PBEsol+DMFT at 600 K with a fixed double counting, paramagnetic predicts that tetragonal Fe4CoSi [P4/mmm, No. 123] has a gap in the paramagnetic DMFT spectral function of 0.0 eV, a highest DMFT-calculated instantaneous local moment along the quantization axis of 2.64 Bohr magnetons and a maximum persistent local moment μ_loc (one Cartesian component, paramagnetic DMFT) of 2.35 Bohr magnetons. r2SCAN gives the (11-20) surface of trigonal K2BaMnV2O8 [P-3m1, No. 164] (remark: may be polar) a specific surface energy of 1.4 J m⁻².